The Al_Si defect in HfSiO₄ [I4₁/amd, #141] (charge 0, spin 1/2, about Cs symmetry, nucleus: Si with 4 O at 1.62 to 1.64 Å, 3.95 Å from the atom with the most spin) was studied in DD-PBE0 on HSE06 geometries (remark: a lower, rearranged state exists; the isotropic part lacks core polarization), where its ²⁹Si Fermi contact term equals 1.23 MHz and its anisotropic ²⁹Si hyperfine constant b (A∥ = a + 2b) equals -0.21 MHz.
Within PBEsol on HSE06 geometries, Hᵢ-O_C in 4H-SiC (4H polytype, charge 0, spin 1/2, on the quasi-cubic site of C, about C1 symmetry, nucleus: Si with 1 H at 1.55 Å and 3 C at 1.86 to 1.90 Å, 3.29 Å from the atom with the most spin) (remark: this charge is never the stable one; the isotropic part lacks core polarization) is found to have a ²⁹Si Fermi contact term of -193 MHz and an anisotropic ²⁹Si hyperfine constant b (A∥ = a + 2b) of -18.8 MHz.
Oᵢ-Hᵢ in Si-I (charge 0, spin 1/2, about Cs symmetry, nucleus: Si with 1 H at 1.72 Å and 3 Si at 2.32 Å, with the most spin) was studied in PBEsol on HSE06 geometries (remark: this charge is never the stable one; probably depends on the cell's size; the isotropic part lacks core polarization), where its ²⁹Si Fermi contact term equals -45.4 MHz and its anisotropic ²⁹Si hyperfine constant b (A∥ = a + 2b) equals -18.6 MHz.
Within DD-PBE0 on HSE06 geometries, the C_Si defect in low quartz (SiO₂) (charge +1, spin 1/2, about C1 symmetry, nucleus: Si with 4 O at 1.60 to 1.66 Å, 1.66 Å from the atom with the most spin) (remark: the isotropic part lacks core polarization) is found to have a ²⁹Si Fermi contact term of 40.6 MHz and an anisotropic ²⁹Si hyperfine constant b (A∥ = a + 2b) of -0.76 MHz.
Within HSE, P on Si's site in beta-Si3N4 [P63/m] (charge 0, spin 1/2, about C1 symmetry, nucleus: Si with 4 N at 1.72 to 1.74 Å, 3.13 Å from the atom with the most spin) (remark: this charge is never the stable one; the isotropic part lacks core polarization) is found to have a ²⁹Si Fermi contact term of -95.2 MHz and an anisotropic ²⁹Si hyperfine constant b (A∥ = a + 2b) of -5.31 MHz.
Hᵢ-V_Si in zinc-blende Si₀.₅Ge₀.₅ [F4̄3m, #216] (an ordered alloy, charge -2, spin 1/2, about Cs symmetry, nucleus: Si with 4 Ge at 2.40 to 2.42 Å, 6.3 Å from the atom with the most spin, mean of 2 alike) was studied in PBEsol on HSE06 geometries (remark: the isotropic part lacks core polarization), where its ²⁹Si Fermi contact term equals -10.4 MHz and its anisotropic ²⁹Si hyperfine constant b (A∥ = a + 2b) equals -1.96 MHz.